Calculated properties

| formula | system | functional | remark | result |
|---|---|---|---|---|
| Mo_4 on Si(111) terminated with 1 ML CH3, counted as one CH3 per top Si atom | lowest form found, unreacted with the surface | DFT-PBEsol | the same calculation in r2SCAN+rVV10 missed its lab check; rests on an intact structure that is metastable against reacting with the surface | energy per atom relative to the bulk metal 3.82 eV; binding energy per atom against free atoms (positive if bound) 3.29 eV; energy to split into adsorbed clusters of 2 and 2 atoms 3.50 eV |
| Pt cluster with 4 atoms on a free-standing MoS2 single layer containing V_S at one in 16 top S sites | lowest form found, unreacted with the surface | rev-vdW-DF2 | the same calculation in r2SCAN+rVV10 missed its lab check | energy per atom relative to the bulk metal 1.34 eV |